wurtzite gallium nitride in P63mc, #186, Mg_Ga-Mn_Ga complex, charge -1, spin 2, about Cs symmetry, nucleus: Mn with 4 N at 1.89 to 2.02 Å, part of the defect and with the most spin by HSE06 (remark: transition-metal guests' couplings missed their lab check; the orbital term is left out, and may be large) → A_iso(⁵⁵Mn) -101 MHz, axial hyperfine constant b(⁵⁵Mn) (A∥ = A_iso + 2b) -22.4 MHz